Computed values

Interstitial F next to a vacancy of Al in Al (space group Fm-3m) was studied in PBEsol (remark: not checked against measurements), where its formation energy relative to the most stable F site equals 0.00 eV.